First-principles data

brookite TiO2 (Pbca), (010) surface, 9.2 Å film | PBEsol | electron affinity (EA): 5.31 eV [experimental value: TiO2 (phase not stated): electron affinity 3.9 eV]
potassium chloride (KCl), (1 1 0) facet, 6.8 Å thin film | PBE | electron affinity (EA): 1.57 eV [experimental value: KCl (Fm-3m): electron affinity 0.413 eV]
antimony selenide (Sb2Se3) (Pnma, orthorhombic), two-dimensional crystal, 1-layer-thick film | PBE+rVV10L | electron affinity (EA): 4.40 eV [experimental value: Sb2Se3 (Pnma): electron affinity 4.15 eV]
S2 Sc2 Se1, two-dimensional crystal | PBE (remark: doubtful) | electron affinity (EA): 5.12 eV